| Crystal | Symmetry | System | Method | Remark | Result |
|---|---|---|---|---|---|
| Pd3Zn/Ir(111) (ε = +0.5%, T = 180 °C) | - | - | PBE | - | centre of gravity of the d band -2.32 eV; min. ΔE_ex with the 2nd layer 0.54 eV; C–O stretching wavenumber of CO adsorbed at a top site 2055 cm^-1; fractional coverage of CO 0.50 ML |
| equimolar H/OLi/SH monolayer on the silicon face of cubic SiC(111) under a strain of −0.5% | - | - | GGA-PBEsol | - | E_grafting -0.864 eV per site |
| orthorhombic BeZnPoTe | Pmc21 | - | r2SCAN+rVV10 | - | calculated minimum direct band gap 1.90 eV |
| rhombohedral KAsF6 | R-3 | - | r²SCAN | - | formation enthalpy -2.65 eV atom⁻¹ |
| rhombohedral Sc4C2PI | R3m | - | r2SCAN+rVV10 | - | mean atomic volume 17.6 Å³ per atom |
| rocksaline MgWN2 | - | (0001)-oriented surface | r²SCAN | - | γ_surf 2.65 J/m2 |
| tetragonal SrMg3SnSbF | P4/nmm | ion: Mg, by: vacancy | the learned potential PET-MAD (on structures that it relaxed and DFT didn't) | - | MLIP energy barrier for magnesium migration via the vacancy mechanism 0.53 eV |
| hexagonal intermetallic BaAu5 | P6/mmm | (20-21)-oriented surface | r²SCAN | - | γ_surf 0.75 J/m2 |
| orthorhombic ScZrO2Br2 | Pmm2 | - | HSE06+D3 | - | calculated energy band gap 1.28 eV |
| trigonal silver platinum fluoride Ag2PtF6 | P-3 | - | r²SCAN | - | formation enthalpy -1.45 eV atom⁻¹ |
| rhombohedral potassium copper scandium chloride K2CuScCl6 | R3 | - | rev-vdW-DF2 | - | ρ_calc 2.42 g/cc |
| P-Cu2WS4 | - | - | HSE06+D3 | - | total magnetic moment per atom 0.00 Bohr magnetons per atom |
| orthorhombic lanthanum magnesium aluminum sulfide LaMgAlS4 | Ama2 | - | GGA-PBEsol | - | ρ_calc 3.42 g/cc |
| tetragonal intermetallic Mg2Zr | P4/nmm | hydrogen interstitial | r²SCAN | - | binding energy E_b of one inserted H atom 0.68 eV; change in cell volume induced by one extra hydrogen atom 0.3 Å3; change in total magnetic moment of the cell on adding one H atom 0.00 μB |
| orthorhombic terbium iridium boride TbIr2B2 | Fddd | - | r²SCAN | 4f moments left out | total magnetic moment per atom 0.00 Bohr magnetons per atom |
| tetragonal lanthanum copper arsenide LaCuAs2 | P4/nmm | - | r²SCAN | - | formation enthalpy -0.99 eV atom⁻¹ |